r2SCAN+rVV10 predicts that substitutional P_Ni at the coincidence boundary between NiAl (110) and two graphene sheets (most stable site, one solute atom per 1.04 nm², matched at 9:20 surface cells, rotated by 30°, graphene strained by 0.8% and -1.2%) (remark: an idealized interface, with no sites tried inside the graphene) has a minimum P-Ni distance from the solute of 2.34 angstrom, a minimum P-Al distance from the solute of 2.40 angstrom, a minimum P-C distance from the solute of 3.20 angstrom, a q_Bader of the P solute of -1.66 e and a Voronoi polyhedral volume of the P solute atom of 17.9 Å³.